Calculations on monoclinic ordered GeSe0.25Te0.75 in Pm (-0.8% uniaxial strain along [100]) with r2SCAN+rVV10 yield a hole mass (harmonic mean over directions) of 0.122 m_e, an energy relative to the unstrained cell of 0.294 meV/atom and a uniaxial stress, positive in tension of -0.333 GPa. With HSE, we obtain for monoclinic ordered Hf2Zr0.5Ti0.5N2O3 in Cm (at 4 GPa) an onset of strong absorption (10 per μm) of 3.835 eV, a reflectance at 589 nm of 16.07 %, a refractive index at 589 nm of 2.338, an extinction coefficient at 589 nm of 0.000, a refractive index at 193 nm of 2.578 and an extinction coefficient at 193 nm of 1.053. With HSE, we obtain for orthorhombic Ca2GeAs2 in Cmc21 a calculated band gap of 0.54 eV. With GGA-PBEsol, we obtain for tetragonal BaCu2Sn2 in P4/nmm (remark: doubtful) a density of states within about 0.2 eV of the Fermi level of 0.557 states/eV per atom. With GGA-PBEsol, we obtain for tetragonal Hf5Zn3 in P4/mmm an energy of formation of -0.19 eV per atom. With HSE06+D3(BJ), we obtain for triclinic C42H24N16Te2 in P-1 (remark: doubtful: the cell isn't fully relaxed) a calculated smallest direct gap of 0.109 eV. Calculations on tetragonal Al4GaN4As in I-4m2 (+3% uniaxial strain along [001]) with GGA-PBEsol (remark: doubtful) yield a reflectance at 589 nm of 5.571 % and a refractive index at 589 nm of 1.567. Calculations on rhombohedral InGa2B2Bi5 in R3m (on the lattice of InGa2B2Sb5) with r²SCAN yield a density of states within about 0.2 eV of the Fermi level of 0.153 states/eV per atom.